DFT results

NbSe₆Te₂W₃ (P3m1, #156), neutral point defect W(Te) (site 2 of 2), supercell size: 36 atoms / r²SCAN / electronic DOS in a window of about ±0.4 eV centered on the Fermi energy: 0.300 states/eV per atom
CSiTi₂ MAX phase, point defect Ga(Si), doped with 5.56% gallium / PBEsol / electronic DOS in a window of about ±0.4 eV centered on the Fermi energy: 0.363 states/eV per atom
CSiV₃ (Cmcm, #63), point defect P(C), 1 out of 6 / r2SCAN+D3(BJ)-ATM / electronic DOS in a window of about ±0.4 eV centered on the Fermi energy: 0.617 states/eV per atom
FeIr₂PdTi₂Zn₂ (P4̄m2, #115) / HSE06 / electronic DOS in a window of about ±0.4 eV centered on the Fermi energy: 0.172 states/eV per atom
NbMoSe4, neutral Nb vacancy in a sheet, 36-atom cell / r2SCAN+D3(BJ)-ATM / electronic DOS in a window of about ±0.4 eV centered on the Fermi energy: 0.420 states/eV per atom
PuNi₃ intermetallic (R3̄m, #166) / r²SCAN / electronic DOS in a window of about ±0.4 eV centered on the Fermi energy: 1.385 states/eV per atom / spin polarization near EF: 63.19 % / maximum local spin moment: 5.062 μ_B
L12 MnPt₃, point defect Sn(Pt), 1 out of 24 / r²SCAN / electronic DOS in a window of about ±0.4 eV centered on the Fermi energy: 0.587 states/eV per atom / spin polarization near EF: 16.34 % / total spin magnetic moment of the cell: 35.45 μ_B / maximum local spin moment: 4.144 μ_B
Li₄Ba₃Bi₄ intermetallic (C2/m, #12), neutral point defect v(Bi) (6-fold site), supercell size: 33 atoms / PBEsol / electronic DOS in a window of about ±0.4 eV centered on the Fermi energy: 0.169 states/eV per atom
HfAuZn4 (P6/mmm) / HSE06 / electronic DOS in a window of about ±0.4 eV centered on the Fermi energy: 0.303 states/eV per atom
Sc₄Mo₄Cr₁₅Co intermetallic (R3m, #160) / HSE06 / electronic DOS in a window of about ±0.4 eV centered on the Fermi energy: 0.547 states/eV per atom
MoPt₆Pd intermetallic (P4/mmm, #123) / MS1 / electronic DOS in a window of about ±0.4 eV centered on the Fermi energy: 0.987 states/eV per atom
Hf3Pd4 (R-3), Nb substituting for Hf, 1 in 12 / PBEsol / electronic DOS in a window of about ±0.4 eV centered on the Fermi energy: 0.698 states/eV per atom
Ag₂GeTe₃ (Cm, #8), neutral point defect Ag(Ge), supercell size: 30 atoms / MS-PBEl / electronic DOS in a window of about ±0.4 eV centered on the Fermi energy: 0.370 states/eV per atom
Ca₂Au₃Zn₄Sn intermetallic (P4̄m2, #115), neutral point defect Bᵢ, supercell size: 30 atoms / r2SCAN+rVV10 / electronic DOS in a window of about ±0.4 eV centered on the Fermi energy: 0.370 states/eV per atom
Zr₅Ga₃ intermetallic (P6₃/mcm, #193), vanadium dopant on a zirconium site (8-fold site), 1 out of 20 / r²SCAN / electronic DOS in a window of about ±0.4 eV centered on the Fermi energy: 0.900 states/eV per atom
cerium diphosphide (CeP₂) (P2₁/c, #14) / PBEsol+SOC / electronic DOS in a window of about ±0.4 eV centered on the Fermi energy: 2.061 states/eV per atom / maximum local spin moment: 0.209 μ_B / maximum on-site orbital magnetic moment (absolute value): 0.157 μ_B
Mg3Ir2RhSn3 (P-62m), neutral Rh interstitial, 27-atom cell / MS-PBEl / electronic DOS in a window of about ±0.4 eV centered on the Fermi energy: 0.461 states/eV per atom
pentaniobium trisilicide (Nb₅Si₃) (P6₃/mcm, #193), point defect Ga(Si), 1 out of 12 / HSE06 (remark: doubtful: the cells may differ in a second way, such as a distortion that only some of them made, so their differences needn't come from the stated change) / electronic DOS in a window of about ±0.4 eV centered on the Fermi energy: 0.391 states/eV per atom
cobalt nickel germanide (CoNiGe) (Pmc2₁, #26) / HISS / electronic DOS in a window of about ±0.4 eV centered on the Fermi energy: 0.382 states/eV per atom
niobium titanium vanadium oxide (Nb₂TiVO₈) (Imm2, #44) / PBEsol / electronic DOS in a window of about ±0.4 eV centered on the Fermi energy: 0.454 states/eV per atom / spin polarization near EF: 50.48 % / GH: 95.43 GPa / Hill-averaged Young's modulus: 249.2 GPa / maximum local spin moment: 1.545 μ_B / ν (Hill average): 0.306
strontium ruthenium iron oxide (Sr₃RuFe₂O₉) (P3̄m1, #164), point defect Ir(Fe), 1 out of 6 / SOGGA / electronic DOS in a window of about ±0.4 eV centered on the Fermi energy: 0.432 states/eV per atom / spin polarization near EF: 16.26 % / total spin magnetic moment of the cell: 26.61 μ_B / maximum local spin moment: 3.326 μ_B
SSe₇Sn₂Ti₂ (P1, #1), neutral point defect v(Se) (site 2 of 5), supercell size: 36 atoms / r2SCAN+D3(BJ) / electronic DOS in a window of about ±0.4 eV centered on the Fermi energy: 0.217 states/eV per atom
Tb₂CoGa₈ intermetallic (P4/mmm, #123), point defect Ge(Ga) (site 2 of 3), doped with 12.5% germanium / HSE06 (remark: not the ground state) / electronic DOS in a window of about ±0.4 eV centered on the Fermi energy: 0.312 states/eV per atom / spin polarization near EF: -1.31 % / total spin magnetic moment of the cell: 11.71 μ_B / maximum local spin moment: 6.078 μ_B
TiMoS3Te (P3m1), In substituting for Mo (next to 6 S), 1 in 6 / OFR2 / electronic DOS in a window of about ±0.4 eV centered on the Fermi energy: 0.509 states/eV per atom